Calculated properties

## adsorbate-free Mo(110) against model SiOCH (methylated a-SiO2, 2.8 Si-bound CH3 and 1.4 OH per square nanometre), initial uptake of tricarbonyl(trimethylenemethane)ruthenium after the inhibitor bis(dimethylamino)dimethylsilane (100 Pa; a full layer wherever it stays), precursor gas at 10 Pa
transition-state theory on rev-vdW-DF2//r2SCAN+rVV10 (no better than guessing on published processes) results
remark: this method missed its lab check on sticking probabilities; first steps on ideal surfaces, not a film's selectivity; one patch of a glass that a learned potential made; the limits are for a further step that takes 1 s or no time; the slab may have a lower form; this approach missed its lab check on selectivity; uptake on Mo(110) may be too high; uptake on SiOCH may be too high
lower limit of log10 of the uptake rate on Mo(110) over that on SiOCH (150 °C): 20.7
upper limit of log10 of the uptake rate on Mo(110) over that on SiOCH (150 °C): 21.8